At the r2SCAN level, H_i in a-Sn-Zn-O (Sn:Zn = 1:2) (independent structural model 4 with 154 atoms) (remark: a learned potential made the glass; not checked against measurements) shows a mean energy over all O sites relative to the most stable form found, charge +1 of 0.77 eV and a standard deviation of the energy over all O sites, charge +1 of 0.38 eV.